- the gas-phase dissociative electron attachment e⁻ + TeOF2 → TeOF⁻ + F: r2SCAN-D4//ωB97X-D3(BJ) (remark: not checked against measurements) thermochemical threshold at 0 K 2.30 eV
- dissociation of an isolated POBr molecule into PO and Br⁻ upon capture of a free electron: B2GP-PLYP-D3(BJ)//ωB97X-D3(BJ) (remark: not checked against measurements) thermochemical threshold at 0 K -0.22 eV
- the gas-phase dissociative electron attachment e⁻ + ZnCl2(AsH3) → ZnCl(AsH3) + Cl⁻: r2SCAN-D4//ωB97X-D3(BJ) (remark: not checked against measurements) thermochemical threshold at 0 K 0.89 eV
- gas-phase dissociative electron attachment e⁻ + AlMe2(NH3) → AlMe2⁻ + NH3: ωB97M-V//ωB97X-D3(BJ) (remark: not checked against measurements) thermochemical threshold at 0 K -0.13 eV
- gas-phase electron-impact dissociative ionization GeOCl2 + e⁻ → O⁺ + GeCl2 + 2e⁻: PBE0-D3(BJ)//ωB97X-D3(BJ) (remark: not checked against measurements) thermochemical threshold at 0 K 17.01 eV
- gas-phase DEA pathway from AlCl2(OH) to the fragment anion OH⁻ and its neutral counterpart AlCl2: CCSD(T)//ωB97X-D3(BJ) (remark: not checked against measurements) thermochemical threshold at 0 K 3.70 eV
- the gas-phase dissociative electron attachment e⁻ + GaH(NH2) → GaH + NH2⁻: CCSD(T)//ωB97X-D3(BJ) (remark: not checked against measurements) thermochemical threshold at 0 K 1.44 eV
- gas-phase electron-impact dissociative ionization e + ICl2 → ICl⁺ + Cl + 2e: r2SCAN-D4//ωB97X-D3(BJ) (remark: not checked against measurements) thermochemical threshold at 0 K 11.12 eV